* Ta2Mo3 in #166: r2SCAN (remark: without LO-TO splitting) maximum zone-center phonon frequency (no LO-TO splitting) 244 cm⁻¹